Simulation summary

CuZn₃InS₅ (P1), F incorporated on the S sublattice, Wyck. 1a, frac. coords. 0.37 0.2 0.4, most defect-favoring growth limit; r²SCAN with HSE06 band edges (remark: further charges may be stable); formation energy with Fermi level at valence band top (charge +1): 0.17 eV; formation energy with Fermi level at valence band top (charge -1): 4.30 eV
BaSi₆ON₈ (Imm2), K incorporated on the Ba sublattice, at the allowed chemical potentials that minimize its formation energy; r²SCAN with HSE06 band edges (remark: further charges may be stable); formation energy with Fermi level at valence band top (charge 0): 1.88 eV; formation energy with Fermi level at valence band top (charge -1): 2.96 eV
2H-silver aluminum oxide, Sr incorporated on the Ag sublattice, chemical potentials set by the host's decomposition products; r²SCAN with HSE06 band edges (remark: further charges may be stable); formation energy with Fermi level at valence band top (charge +1): 2.25 eV; formation energy with Fermi level at valence band top (charge 0): 5.02 eV
Cs₃Al₂Sb₃ (P2₁/m), Sn incorporated on the Sb sublattice, 2e position (0.32, 0.25, 0.46), grown under conditions most conducive to this defect; r²SCAN+rVV10 with HSE06 band edges; formation energy with Fermi level at valence band top (charge +1): 0.34 eV; formation energy with Fermi level at valence band top (charge 0): 0.71 eV; formation energy with Fermi level at valence band top (charge -1): 1.20 eV
Sn2(SO4)3 (P-1), Cl on O's site, site 2i at 0.32 0.39 0.86, in the growth that favours it most; r²SCAN+rVV10 with HSE06 band edges; formation energy with Fermi level at valence band top (charge +1): -0.19 eV; formation energy with Fermi level at valence band top (charge 0): 2.42 eV; formation energy with Fermi level at valence band top (charge -1): 4.54 eV
1T-tin(IV) selenide (P-3m1), antisite Sn on the Se sublattice, at the allowed chemical potentials that minimize its formation energy; r²SCAN+rVV10 with HSE06 band edges (remark: further charges may be stable); formation energy with Fermi level at valence band top (charge +4): -2.18 eV; formation energy with Fermi level at valence band top (charge +2): -0.30 eV
Hg₂PBrCl (C2/m), F incorporated on the Cl sublattice, chemical potentials set by the host's decomposition products; r²SCAN+rVV10 with HSE06 band edges; formation energy with Fermi level at valence band top (charge 0): 1.05 eV; formation energy with Fermi level at valence band top (charge -1): 3.72 eV; formation energy with Fermi level at valence band top (charge -2): 5.02 eV
beta-gallia, Cl interstitial, at the allowed chemical potentials that minimize its formation energy; r²SCAN with HSE06 band edges; formation energy with Fermi level at valence band top (charge +1): 3.11 eV; formation energy with Fermi level at valence band top (charge 0): 6.30 eV; formation energy with Fermi level at valence band top (charge -1): 8.68 eV